Calculated properties

[r²SCAN+rVV10] In-doped wurtzite AlN with In on 25% of cation sites, filling adjacent (0001) planes one after another, mechanically free, Al₃₆In₁₂N₄₈ cell, homogeneous polarity inversion along the layered hexagonal pathway (remark: this method missed its lab check; real films switch at far lower fields): intrinsic coercive field from the maximum slope of the switching path, forward = 40.3 MV/cm, intrinsic switching field from the maximum slope of the energy path, backward = 40.4 MV/cm